DFT results

* Sn3Zr5Si [P6_3/mcm], As(Si), 1 in every 4 substituted: vdW-DF3-opt1 (remark: doubtful: it includes the strain energy of another functional's geometry) energy of substitution -0.70 eV
* VNbTa4N6 [P-6], neutral vanadium antisite on the tantalum site (site 3 of 3), 36 atoms/cell: optB86b-vdW electronic DOS in a window of about ±0.4 eV centered on the Fermi energy 0.215 states/eV per atom
* Sn4Ni3Pt2 [P3m1], (11-20) surface, 6.2 Å thick film: hybrid DFT (HSE06) electron work function 4.63 eV
* VNbO5 [Pnma], Br(O) (site 3 of 4), 1 in every 20 substituted: hybrid DFT (HSE06) (remark: doubtful: a hybrid seldom loses a moment, so this one has probably kept a false state from its start) calculated max. energy gap near EF 3.105 eV, calculated energy of the lowest unoccupied state relative to the highest occupied state 0.000 eV, total magnetic moment per cell 0.000 μB, highest spin magnetic moment among all atomic sites 0.075 μB
* Rh5W [P-62m], neutral V(W), supercell of 36 atoms, under tungsten-rich conditions: vdW-DF-cx (remark: doubtful: it includes the strain energy of another functional's geometry) defect formation energy 3.79 eV
* Ca2PN3 [Cmce]: GW (G0W0 from r2SCAN) calculated electronic band gap 4.17 eV
* Zn2Sr2Sb2O [P6_3/mmc]: DFT (r2SCAN) a 4.458 Å, lattice constant c 19.67 Å
* TaSe2H [R3m], sheet, 1 layer: HSE06+D3 thickness t measured between outermost atomic centres 3.480 Å, a 3.401 Å
* AlCrZnS4 [Imma]: MS-PBEl calculated max. energy gap near EF 1.402 eV, calculated energy of the lowest unoccupied state relative to the highest occupied state 1.402 eV
* Na2MnSiO4 [Pc]: r2SCAN+rVV10 highest spin magnetic moment among all atomic sites 4.174 μB
* Pb3Yb [Pm-3m], (111) surface, 8.3 Å thick film: DFT (r2SCAN) electron work function 3.69 eV
* TaCoNi [I4mm]: EAM (force field) (remark: doubtful: it relaxed to a cell whose proportions differ from the given one's by over 8%; without LO-TO splitting) highest Γ-point phonon frequency 248 1/cm